DFT results

monoclinic Hf2NbO6 in P21/c by r²SCAN (remark: the magnetic order is undecided) -> largest atom-resolved magnetic moment 0.47 μB
orthorhombic Co4Ga8Li3Ni3 in Cmmm by GGA-PBEsol (remark: the magnetic order is undecided) -> largest atom-resolved magnetic moment 1.33 μB, magnetization 0.00 T, absolute spin polarisation at the Fermi level 0.00 %, energy change from FM to the most stable non-FM ordering 0.0 meV per magnetic atom
Bi2CuO4 in I4/mmm by HSE -> largest atom-resolved magnetic moment 0.66 μB, magnetization 0.00 T [experimental value: Bi2CuO4 (P4/ncc): ordered moment 0.63 μB (for Cu, very low temperature)]
monoclinic Cd5FeMg2O16Sn4 in C2 by r2SCAN+U (remark: the magnetic order is undecided) -> largest atom-resolved magnetic moment 3.38 μB, magnetization 0.13 T, energy change from FM to the most stable non-FM ordering 0.0 meV per magnetic atom
orthorhombic AsB4Ba3C4Fe2P in Aea2 by r²SCAN -> largest atom-resolved magnetic moment 2.70 μB, magnetization 0.00 T, absolute spin polarisation at the Fermi level 0.00 %, energy change from FM to the most stable non-FM ordering -275.8 meV per magnetic atom
Lu3Fe2AlSi2 in Cmcm by r²SCAN (remark: the magnetic order is undecided) -> largest atom-resolved magnetic moment 2.29 μB, magnetization 0.00 T, absolute spin polarisation at the Fermi level 0.00 %, energy change from FM to the most stable non-FM ordering -54.4 meV per magnetic atom
tetragonal CCrTi3 in P-4m2 by r²SCAN -> largest atom-resolved magnetic moment 2.60 μB, magnetization 0.00 T, absolute spin polarisation at the Fermi level 0.00 %
orthorhombic Cu2O5Ru in Cmmm by r²SCAN -> largest atom-resolved magnetic moment 1.07 μB, magnetization 0.00 T, absolute spin polarisation at the Fermi level 0.00 %, energy change from FM to the most stable non-FM ordering -55 meV per magnetic atom
tetragonal O5Sr3V in P4/ncc by HSE (remark: the magnetic order is undecided) -> largest atom-resolved magnetic moment 0.72 μB, magnetization 0.08 T, energy change from FM to the most stable non-FM ordering 0.0 meV per magnetic atom
tetragonal BaFeNiP2 in I-4m2 by r²SCAN -> largest atom-resolved magnetic moment 2.31 μB, magnetization 0.00 T, absolute spin polarisation at the Fermi level 0.00 %, energy change from FM to the most stable non-FM ordering -216 meV per magnetic atom
triclinic Al2Fe4GeSi in P1 by r²SCAN -> largest atom-resolved magnetic moment 1.98 μB, magnetization 0.81 T, absolute spin polarisation at the Fermi level 45 %, energy change from FM to the most stable non-FM ordering 37 meV per magnetic atom
rhombohedral MnMo2W2 in R-3m by r²SCAN -> largest atom-resolved magnetic moment 3.39 μB, magnetization 0.00 T, absolute spin polarisation at the Fermi level 0.00 %, energy change from FM to the most stable non-FM ordering -110 meV per magnetic atom
orthorhombic Ba2CrFeO5 in Pmma by r2SCAN+U -> largest atom-resolved magnetic moment 3.56 μB, magnetization 0.00 T, energy change from FM to the most stable non-FM ordering -182 meV per magnetic atom
tetragonal MnPd in P4/mmm by r²SCAN (remark: the magnetic order is undecided) -> largest atom-resolved magnetic moment 4.09 μB, magnetization 0.05 T, absolute spin polarisation at the Fermi level 33 %, energy change from FM to the most stable non-FM ordering -105 meV per magnetic atom [experimental value: MnPd (CuAuI type, P4/mmm): ordered moment 4.4 μB (for Mn, 298 K, neutron diffraction)]
orthorhombic MnS6SiW in I222 by r2SCAN+rVV10 -> largest atom-resolved magnetic moment 4.00 μB, magnetization 0.00 T, energy change from FM to the most stable non-FM ordering -6 meV per magnetic atom
orthorhombic La4Li6NaO24V8 in Pmm2 by r²SCAN -> largest atom-resolved magnetic moment 1.02 μB, magnetization 0.00 T, absolute spin polarisation at the Fermi level 0.00 %, energy change from FM to the most stable non-FM ordering -26 meV per magnetic atom